MGGAC run on Zn6NiMn [#139], at 3 GPa finished: calculated band gap = 0.0 eV
GGA-PBEsol run on Pb11SnAu2Ni6 [#6] finished: calculated band gap = 0.0 eV
GGA-PBEsol run on Pb7SSe5Te [#160] finished: calculated band gap = 0.2 eV
LDA+U run on AlGaCu2O2Se2 [#5] finished: calculated band gap = 0.0 eV
MS1 run on CuNiPdY3Si3 [#174] finished: calculated band gap = 0.0 eV
HSE06 run on Zn3Cd2MgS6 [#156], P3m1 order with 14% unlike pairs finished: calculated band gap = 2.6 eV
HSE06+D3 run on C6H6TlIO2 [#2], on the lattice of C6H6AlIO2 finished: calculated band gap = 3.8 eV
rev-vdW-DF2 run on tin(II) bromide (SnBr2) [#164], on the lattice of GeBr2 finished: calculated band gap = 1.6 eV [lab value: unstrained SnBr2 (Pnma): band gap 3.4 eV]
HSE06 run on Ge3Si6C [#44] finished: calculated band gap = 0.6 eV
r2SCAN+rVV10 run on Pb3SeOI2 [Cm] finished: calculated band gap = 1.7 eV
r²SCAN run on AlIr6Zn5 [#71], +1% uniaxial strain along [100] finished: calculated band gap = 0.0 eV
HSE06 run on Cd3Hg2Te5 [#160], +2% biaxial strain in the (11-20) plane finished: calculated band gap = 0.5 eV
HISS run on Cu2AgSb4 [#166] finished: calculated band gap = 0.0 eV
optB88-vdW run on AlIn3Br12 [C2], +2.4% biaxial strain in the (100) plane, other dimensions held finished: calculated band gap = 2.5 eV
HSE06 run on CdCu2GeS2Te2 [#42], +1.5% uniaxial strain along [001], other dimensions held finished: calculated band gap = 0.8 eV
HSE06 run on Cd3Hg2ZnTe6 [P3m1] finished: calculated band gap = 0.8 eV
HSE06 run on potassium hexafluoroaluminate (K3AlF6) [#225], started as Fm-3m finished: calculated band gap = 8.6 eV
HSE03 run on C10H8I2N2Pt [#15] finished: calculated band gap = 2.3 eV
HSE06 run on Ga2Al6N6AsP [Cm], +3% uniaxial strain along [100], other dimensions held finished: calculated band gap = 0.2 eV
HSE06 run on Sc4Ni3In [R-3m] finished: calculated band gap = 0.0 eV
PBEsol+DMFT run on Al5Co4Ta [#123], +1% biaxial strain in the (001) plane finished: calculated band gap = 0.0 eV
HSE06 run on Zn6RuFe [#63] finished: calculated band gap = 0.0 eV
LDA run on MoSiC2 [P-4m2], at 2.5 GPa finished: calculated band gap = 0.0 eV
r2SCAN+D3(BJ) run on C26H12F2N2O4 [#14], at 1 GPa finished: calculated band gap = 1.6 eV
HSE06 run on Li2Ge2S3 [#12] finished: calculated band gap = 1.5 eV
HSE06 run on NaRb2NF6 [#225] finished: calculated band gap = 4.3 eV
HSE06 run on WSe3O12 [#5], +2% uniaxial strain along [001] finished: calculated band gap = 1.5 eV
GGA-PBEsol run on SnNb7 [#139], +1.2% biaxial strain in the (110) plane finished: calculated band gap = 0.0 eV
HLE17 run on Mn4CoAl5 [P4/mmm] finished: calculated band gap = 0.0 eV
HSE06 run on Sn2CoLa6 [#189] finished: calculated band gap = 0.0 eV
TM run on GaNiCo2 [#123], spins up-down-up-down finished: calculated band gap = 0.0 eV
LAK run on Al6Fe5Mn [#123], +3.38% shear strain between [110] and [001] finished: calculated band gap = 0.0 eV